{"compound": "a free-standing (001) film of 10 cation layers cut from α-PbO2-type (Pbcn) TiO2", "system": "indexed on a 4.5 × 5.5 × 4.9 Å cell, bare", "method": "r2SCAN+rVV10", "remark": "not checked against measurements", "mean cation Bader charge in cation layer 1 (counted from the surface, mean of both faces) [e]": 2.29, "mean cation Bader charge in cation layer 2 (counted from the surface, mean of both faces) [e]": 2.35, "mean cation Bader charge in cation layer 3 (counted from the surface, mean of both faces) [e]": 2.35, "mean cation Bader charge in cation layer 4 (counted from the surface, mean of both faces) [e]": 2.35, "mean cation Bader charge in cation layer 5 (counted from the surface, mean of both faces) [e]": 2.35}
{"compound": "unsupported 5-cation-layer ZrO2 (111) slab cleaved from the monoclinic P21/c phase", "system": "with 1 HF taken up on each face per 49 Å² cell", "method": "r2SCAN+rVV10", "remark": "not checked against measurements", "mean cation Bader charge in cation layer 1 (counted from the surface, mean of both faces) [e]": 2.66, "mean cation Bader charge in cation layer 2 (counted from the surface, mean of both faces) [e]": 2.67, "mean cation Bader charge in cation layer 3 (counted from the surface, mean of both faces) [e]": 2.67}
{"compound": "unsupported 6-cation-layer Hf0.5Zr0.5O2 (100) slab cleaved from the monoclinic P21/c phase", "system": "Hf and Zr in alternate planes, with 1 HF taken up on each face per 27 Å² cell", "method": "r2SCAN+rVV10", "remark": "not checked against measurements", "mean cation Bader charge in cation layer 1 (counted from the surface, mean of both faces) [e]": 2.64, "mean cation Bader charge in cation layer 2 (counted from the surface, mean of both faces) [e]": 2.66, "mean cation Bader charge in cation layer 3 (counted from the surface, mean of both faces) [e]": 2.66}
{"compound": "free-standing GeO2 in the rutile structure (P42/mnm, (101) slab, thickness = 6 cation layers)", "system": "2×1 cell, with 1 NH3 taken up on each face per 46 Å² cell", "method": "r2SCAN+rVV10", "remark": "not checked against measurements", "mean cation Bader charge in cation layer 1 (counted from the surface, mean of both faces) [e]": 2.47, "mean cation Bader charge in cation layer 2 (counted from the surface, mean of both faces) [e]": 2.59, "mean cation Bader charge in cation layer 3 (counted from the surface, mean of both faces) [e]": 2.59}
{"compound": "free-standing (100) slab of polar orthorhombic (Pca21) HfO2 with 4 cation layers", "system": "polar axis c, with 2 × (O replaced by 2 F) on each face per 25 Å² cell", "method": "r2SCAN+rVV10", "remark": "not checked against measurements", "mean cation Bader charge in cation layer 1 (counted from the surface, mean of both faces) [e]": 2.74, "mean cation Bader charge in cation layer 2 (counted from the surface, mean of both faces) [e]": 2.66}
{"compound": "a free-standing (111) film of 6 cation layers cut from cubic (fluorite, Fm-3m) CeO2", "system": "bare", "method": "r2SCAN+rVV10", "remark": "not checked against measurements", "mean cation Bader charge in cation layer 1 (counted from the surface, mean of both faces) [e]": 2.37, "mean cation Bader charge in cation layer 2 (counted from the surface, mean of both faces) [e]": 2.39, "mean cation Bader charge in cation layer 3 (counted from the surface, mean of both faces) [e]": 2.39}
{"compound": "unsupported monoclinic θ-Al2O3(001) film (C2/m, 6 cation layers)", "system": "indexed on a 11.8 × 2.9 × 5.6 Å cell, 2×1 cell, with 3 HF taken up on each face per 34 Å² cell", "method": "r2SCAN+rVV10", "remark": "not checked against measurements", "mean cation Bader charge in cation layer 1 (counted from the surface, mean of both faces) [e]": 2.51, "mean cation Bader charge in cation layer 2 (counted from the surface, mean of both faces) [e]": 2.50, "mean cation Bader charge in cation layer 3 (counted from the surface, mean of both faces) [e]": 2.50}